Computed values

AgCrSbS₄ [Imma, orthorhombic]
functional: r2SCAN
E_form: -0.54 eV per atom

Ba₂VO₄ [I4/mmm, tetragonal]
functional: PBE+U
E_form: -2.87 eV per atom

Ba₆Tm₂S₉ [P3̄1c, trigonal]
functional: r2SCAN
E_form: -2.36 eV per atom

K2Zn6O7 [P42/mnm]
functional: r2SCAN
E_form: -1.60 eV per atom

RbBF4 [I41/amd]
functional: PBE
E_form: -3.02 eV per atom
lab value: RbBF4 (Pnma): formation enthalpy -1880 kJ/mol

CoFe3O6 [Pc]
functional: r²SCAN+U
E_form: -1.54 eV per atom

TiSiAs [C2/m, monoclinic]
functional: r²SCAN+rVV10
E_form: -0.52 eV per atom

LaTiTaO6 [C2]
functional: r2SCAN
E_form: -3.46 eV per atom

Au₃Cd₃Ga [R3̄c, rhombohedral], ISPIN = 1
functional: r2SCAN
E_form: -0.10 eV per atom

MnMoBr₅ [C222₁, orthorhombic]
functional: r²SCAN+U+rVV10
E_form: -0.96 eV per atom

NiFe2VO6 [Pc]
functional: r2SCAN
E_form: -1.84 eV per atom

LaMnON [R3̄m, rhombohedral]
functional: r2SCAN
E_form: -1.91 eV per atom

U₂Co₂Sn [P4/mbm, tetragonal], ISPIN = 1
functional: r2SCAN
E_form: -0.03 eV per atom

LuRh₃IrB₄ [P2₁/m, monoclinic]
functional: r2SCAN
E_form: -0.60 eV per atom

K₂PdSb₂ [Cmcm, orthorhombic]
functional: r²SCAN+rVV10
E_form: -0.44 eV per atom

ThC₉ [P3̄m1, trigonal]
functional: r²SCAN+rVV10
E_form: -0.03 eV per atom